DFT results

HfZrSnS6 (space group P3m1) by PBE+D3(BJ) -> conduction-band effective mass 0.54 m_0
Nb2W2S7Se (space group P3m1) by rev-vdW-DF2 -> mean density of states in a window of roughly ±0.4 eV centred on EF 0.363 states/eV per atom
zinc-blende SiGe, +0.5% (001) biaxial strain by MACE-MPA-0 (machine-learned potential) -> lowest optical phonon frequency at Γ (imaginary shown as negative) 311.5 cm⁻¹
tetragonal BaTiO3 (space group P4mm), +2% uniaxial strain along [100], other dimensions held by GW (G0W0@PBE) -> calculated VBM–CBM gap 3.31 eV [measured: unstrained BaTiO3 (P4mm): band gap = 3.25 eV]
wurtzite BP (space group P63mc) by PBE -> lowest optical phonon frequency at Γ (imaginary shown as negative) 215.7 cm⁻¹, direction-averaged optical dielectric constant 9.064 [measured: BP (F-43m): electronic permittivity = 7.8 (300 K)]
GeSiO4 (space group Imm2), at p = 2.5 GPa by r2SCAN -> lattice parameter a 5.398 Å, lattice parameter b 8.413 Å, c 9.288 Å, density 2.594 g/cm^3, mean nearest-neighbour distance 1.627 Å, minimum first-shell distance around O 1.591 Å
InTe (space group P63/mmc) by LDA -> Hill-averaged shear modulus GH 14.80 GPa, Hill Young's modulus EH 37.84 GPa, single-crystal elastic constant C11 58.78 GPa, single-crystal elastic constant C12 20.38 GPa, single-crystal elastic constant C13 14.58 GPa
InBiPBr, sheet, +4% biaxial strain in its plane by LDA -> E_strained − E_unstrained 21.06 meV/atom, average in-plane stress (tensile positive) 2.277 N/m
monoclinic HfO2 (space group P21/c) by GLLB-SC -> conduction-band effective mass 1.42 m_0
Ge5Sn (space group P3m1) by LAK -> calculated VBM–CBM gap 0.00 eV
SbVS4, sheet, on the lattice of SbVSe4 by PBE -> WF 5.97 eV
NbMoV2O8 (space group Pmmm), +1.6% biaxial strain in the (001) plane by vdW-DF-cx -> mean density of states in a window of roughly ±0.4 eV centred on EF 0.555 states/eV per atom, spin polarisation of the electronic states near the Fermi level 58.92 %, highest spin magnetic moment among all atomic sites 1.568 μ_B
LaWAs3 (space group R-3c) by PBEsol -> mean atomic volume 22.2 Å3/atom
TiSi5N8 (space group I-4), at p = 9 GPa by GFN1-xTB (tight binding) -> calculated Eg (direct) 1.410 eV
beta-tin Si, [110] axis strained uniaxially by +2.4% by RPBE (remark: doubtful) -> E_strained − E_unstrained 4.456 meV/atom
Na3AsSe4 (space group P-421c) by PBEsol -> mean atomic volume 24.2 Å3/atom